Simulation summary

DFT-PBEsol run on InNi6Sb (P-6m2), In_Ni^{0} (site 2 of 2), 24-atom supercell finished: DOS near EF (about ±0.4 eV) = 0.729 states/eV per atom
DFT-PBEsol run on HgGeSb2 (I-42d), Al_Ge, sublattice concentration 1/10 finished: DOS near EF (about ±0.4 eV) = 0.241 states/eV per atom
rev-vdW-DF2 run on Sn3WS4Se4 (R3m) finished: DOS near EF (about ±0.4 eV) = 0.440 states/eV per atom
HSEsol run on Al3Ru6TaTi2 (P-3m1), V_Ru^{0} (next to 4 Al and 4 Ti), 36-atom supercell finished: DOS near EF (about ±0.4 eV) = 0.359 states/eV per atom
OFR2 run on Pd5Au2Ag (Pbam), neutral Pd vacancy (site 3 of 3), 32-atom cell finished: DOS near EF (about ±0.4 eV) = 1.126 states/eV per atom
r²SCAN+D3(BJ) run on BiSr3O6 (R-3) finished: DOS near EF (about ±0.4 eV) = 0.960 states/eV per atom
BEEF-vdW run on Al2CrTa3C2 (P3m1), C_Al^{0} (15-fold site), 32-atom supercell finished: DOS near EF (about ±0.4 eV) = 0.490 states/eV per atom
DFT-PBEsol run on MgZr6Al (P4/mmm), Mn substituting for Mg, 1 in 4 finished: DOS near EF (about ±0.4 eV) = 0.983 states/eV per atom, spin polarization near EF = -0.91 %, largest on-site spin moment = 3.709 μB
TM run on paramontroseite VO2 (Pnma), Pb substituting for V, 1 in 8 finished: DOS near EF (about ±0.4 eV) = 0.379 states/eV per atom, spin polarization near EF = 82.45 %, total spin magnetic moment of the cell = 5 μB, largest on-site spin moment = 1.029 μB
DFT-HSE06 run on NiCo2Fe (P3m1), Zn_Co (site 2 of 6), doped with 16.7% zinc finished: DOS near EF (about ±0.4 eV) = 0.344 states/eV per atom, spin polarization near EF = -36.07 %, total spin magnetic moment of the cell = 21.74 μB, largest on-site spin moment = 3.321 μB
SOGGA run on Al2Ag3Sr (P6/mmm) finished: DOS near EF (about ±0.4 eV) = 0.470 states/eV per atom
DFT-r2SCAN run on Ni7Pt2Mn2 (C2/m) finished: DOS near EF (about ±0.4 eV) = 0.777 states/eV per atom, spin polarization near EF = -57.46 %, largest on-site spin moment = 3.732 μB
DFT (LDA) run on CuCo (R3m) finished: DOS near EF (about ±0.4 eV) = 0.946 states/eV per atom, spin polarization near EF = -54.79 %, largest on-site spin moment = 1.525 μB
WC run on Ga4Rh3 (R-3m), Ir_Rh (14-fold site), sublattice concentration 1/12 finished: DOS near EF (about ±0.4 eV) = 0.443 states/eV per atom
DFT (LDA) run on 1T-SiTe2 finished: DOS near EF (about ±0.4 eV) = 0.461 states/eV per atom
v2-sregTM run on Pt2Sn3 (P63/mmc), Rh substituting for Sn (6-fold site), 5.56% Rh finished: DOS near EF (about ±0.4 eV) = 0.389 states/eV per atom
rVV10 run on ordered Zr0.5Ti0.5Te2 (P2/m), Co_Ti, sublattice concentration 1/4 finished: DOS near EF (about ±0.4 eV) = 0.483 states/eV per atom
DFT-PBEsol run on RuNb2 (P-3m1), V_Nb^{0} (next to 2 Nb and 6 Ru), 54-atom supercell finished: DOS near EF (about ±0.4 eV) = 0.622 states/eV per atom
DFT (LDA) run on NbRuAl2 (P4/mmm), Cd substituting for Al, 25% Cd finished: DOS near EF (about ±0.4 eV) = 0.677 states/eV per atom
optB88-vdW run on Ni2Pt3Ba (P6/mmm) finished: DOS near EF (about ±0.4 eV) = 1.118 states/eV per atom
BEEF-vdW run on Zn5Cu6Ge (P2/m), Ni_Cu (next to 4 Cu, 2 Ge and 6 Zn), sublattice concentration 1/12 finished: DOS near EF (about ±0.4 eV) = 0.270 states/eV per atom
rVV10 run on VTeSe4 (C2/m), Bi_Te, sublattice concentration 1/6 finished: DOS near EF (about ±0.4 eV) = 0.537 states/eV per atom, spin polarization near EF = 61.79 %, total spin magnetic moment of the cell = 5.759 μB, largest on-site spin moment = 1.274 μB
DFT-HSE06 run on SrCd2Ge2 (I4/mmm), Ga substituting for Ge, 1 in 10 finished: DOS near EF (about ±0.4 eV) = 0.255 states/eV per atom
HISS run on Sc3FeSi3 (C2/m), Ti substituting for Sc (10-fold site), 1 in 18 finished: DOS near EF (about ±0.4 eV) = 0.376 states/eV per atom